crystal	symmetry	system	theory	remark	result
C-substituted perovskite SrTiO3 (1 C on Ti sites per 4 formula units)	-	stress-free, space group P1, pseudocubic axes a ≤ b ≤ c	r2SCAN+rVV10	not checked against measurements; omits the quantum motion that keeps real SrTiO3 non-polar; includes local shifts around the defects	average a-axis polar displacement of titanium atoms 0.103 Å; b component of the average Ti polar displacement 0.138 Å; average c-axis polar displacement of titanium atoms 0.063 Å
non-crystalline Ta2O5 with 4.7 surface OH groups per square nanometer	-	reaction O-[C5H13O2Si]* + Ru(EtCp)2 → O-Ru(EtCp)* + [C5H13O2Si]EtCp (Ru(EtCp)2 = bis(ethylcyclopentadienyl)ruthenium) at a full inhibitor layer of trimethoxy(propyl)silane (bound by Si(nPr)(OMe)3 + H* → SiC5H13O2* + CH4O; 1.6 per nm²), 1.27 nm² surface unit cell, gas-phase pressure of 10 Pa	transition-state theory on optB88-vdW//r2SCAN+rVV10	not checked against measurements; a higher saddle may lie on the way; from a constrained structure, not a true saddle; one patch of a glass that a learned potential made; the products lie above the transition state; the slab has a lower form; with estimated vibrations	log10 of the first-order rate constant for reaction of the adsorbed species, in s⁻¹, at 250 °C -28.3
free-standing (100) slab of polar orthorhombic (Pca21) ZrO2 with 6 cation layers	-	polar axis along c, 1 H2O adsorbed on each surface per 26 Å² cell	r2SCAN on r2SCAN+rVV10 geometries	not checked against measurements	E_rel w.r.t. monoclinic P21/c bulk and H2O(g) at 0 K 151.2 meV per cation; bulk energy of the parent phase with respect to monoclinic P21/c bulk 50.0 meV per cation
underdense amorphous InGaZnO4 of density 5.24 g/cm³	-	In atom (bonded to 4 O at 2.02 to 2.09 Å), melt-quench model no. 7, without defects	r²SCAN	such values missed their lab check, which had only other elements; a learned potential made the glass	¹¹⁵In nuclear quadrupole coupling constant (C_Q) 278 MHz; asymmetry parameter η of the electric field gradient tensor 0.84
interstitial hydrogen near the interfaces of SiO2 with the two polar faces of GaN	-	in amorphous SiO2, 0.1 Å from interface 2 with N-face GaN(000-1), bonded to 1 N in charge state +1 and to 1 Si in charge state -1	HSE06	one site in one model; a metastable level; the H stays a proton, with its electrons on the stack's own atoms; this method missed its lab check; includes rebonding	defect level above the GaN VBM for a change of charge from -1 to 0 with atoms frozen in the initial-state geometry 1.07 eV; reorganization energy in the final charge state, q = -1 → 0 1.68 eV; 1D configuration coordinate offset ΔQ, charge states 0/-1 3.7 amu^½ Å
F-43m SiGe host with phosphorus incorporated at 3.7% of the silicon lattice positions (8.7×10²⁰ cm⁻³)	-	ordered alloy, neutral dopants in a periodic supercell, undoped r2SCAN lattice parameters, without SOC	HSE06 on r2SCAN geometries	not checked against measurements	E_F relative to the CB edge (undoped host, rigid bands, equal number of added electrons) 0.269 eV; Fermi-level DOS of the undoped crystal in the rigid-band approximation (RBA) at the same electron density n 5.2e+21 per eV per cm³
Mg_Al at the 180° (21-30) domain wall in wurtzite AlN	-	IDB* inversion boundary, one kink per 2½ unit cells, kink-migration step, biaxial strain of +2% ⊥ P, defect charge q = -1, one defect per 82 Å² of boundary	r2SCAN on r2SCAN+rVV10 geometries	not checked against measurements	intrinsic domain-wall motion barrier (no defect) for the same wall area 0.843 eV
a 6-atom Cu cluster on monolayer WSe2	-	lowest form found, unreacted with the surface	r2SCAN+rVV10	this method missed its lab check	cluster binding energy per atom vs. separated adatoms on the surface (positive = bound) 1.23 eV; energy cost of splitting off one atom as an isolated adatom 2.07 eV; energy per metal atom referenced to the bulk phase of the metal 1.59 eV; E_b = (E_slab + n E_atom − E_cluster/slab)/n 2.55 eV; fragmentation energy into adsorbed clusters of 4 and 2 atoms 2.63 eV; fragmentation energy into adsorbed clusters of 3 and 3 atoms 3.02 eV
gas-phase dissociative ionization e⁻ + In(OMe) → In⁺ + OCH3 + 2 e⁻	-	-	PBE0-D3(BJ)//ωB97X-D3(BJ)	not checked against measurements	thermochemical threshold at 0 K 9.05 eV
amorphous Ga-Zn oxide (Ga:Zn = 1:5)	-	O atom (bonded to 1 Ga and 2 Zn; 3.89 Å from the defect) at interstitial H (charge -1; as a hydroxyl; nearest metals Zn at 2.5 Å, Zn at 2.5 Å, Zn at 2.6 Å, Zn at 2.6 Å and Zn at 3.1 Å)	r²SCAN	not checked against measurements; a learned potential made the glass; metals trap two of the electrons, and in HSE06 such forms are almost never as stable as charge +1; includes a lasting rearrangement of the glass; without the cell's charged background, about 0.2 eV higher per unit of positive charge; with the core hole its sign may differ	initial-state O 1s core-level binding energy shift relative to the O average in the defect-free film -0.33 eV; initial-state O 1s core-level shift (CLS) from the same atom's binding energy in the pristine structure 0.17 eV
Ti on the Si site at the (131) twin boundary in C54 TiSi2	-	substituting on the most compressed Si site, one antisite atom per 0.73 nm², with a the shortest axis and c the longest	r²SCAN	not checked against measurements	impurity segregation energy with respect to a substitutional lattice site in bulk TiSi2 (negative if bound) -0.35 eV
wurtzite gallium(III) nitride	P63mc	substitutional silicon on the nitrogen site (Si_N), net magnetization 0 μB (q = +3), 1 μB (q = +2)	HSE06 + one-dimensional multiphonon theory	it has rearranged away from the named sites; one charge is never the lowest (negative U); the same atoms are lower as another defect; from an extrapolated curve; other routes probably dominate; such values missed their lab check badly, and real capture can be far faster	direct MPE electron capture cross section at 300 K (initial charge +3) 4.6e-21 cm²; direct MPE electron capture cross section at 150 K (initial charge +3) 9.8e-22 cm²; direct MPE electron capture cross section at 450 K (initial charge +3) 2.2e-20 cm²; C_n (300 K, direct multiphonon capture, defect charge q = +3 before capture) 1.2e-13 cm³/s; activation energy of the electron capture cross-section near 300 K, charge state +3 0.09 eV
Cu_3 cluster on the clean TaC(100) surface	-	most favorable adsorption geometry found, cluster unreacted with the surface	RPBE	the same calculation in r2SCAN+rVV10 missed its lab check	cluster binding energy per atom vs. separated adatoms on the surface (positive = bound) 0.54 eV; energy cost of splitting off one atom as an isolated adatom 0.75 eV; energy per metal atom referenced to the bulk phase of the metal 0.74 eV; E_b = (E_slab + n E_atom − E_cluster/slab)/n 2.30 eV
initially bare α-quartz SiO2(0001), closed by siloxane bridges, after adsorbing 1.4 HBr per nm²	-	1.44 nm² cell	r2SCAN+rVV10	a rebuilt layer, which a real surface needn't reach	Q_Bader (mean) of added H bound to 1 O 0.64 e; average H–O distance for added H with 1 bonded O neighbours 0.972 Å
a-InGaO (In:Ga = 1:2)	-	H atom (neighbours Ga at 1.58 Å (which has 3 O); nearest O at 2.69 and 2.75 Å) at an O vacancy holding one H (charge 0; as H on metal; the missing O was bonded to 2 Ga; nearest metals Ga at 1.6 Å, Ga at 1.9 Å, Ga at 2.6 Å, In at 3.2 Å and Ga at 3.5 Å)	HSE06 on r2SCAN geometries	a learned potential made the glass; it may ionize in a larger cell; this form is never the stable one in HSE06	s-channel spin population in the atom's projector augmented-wave sphere 0.039 electrons
gaseous AlMe(OtBu)	-	name: (tert-butoxo)(methyl)aluminium	ωB97M-V//ωB97X-D3(BJ)	-	ΔE for cation relaxation from the neutral equilibrium structure -0.90 eV; E(anion//anion) − E(anion//neutral) -0.27 eV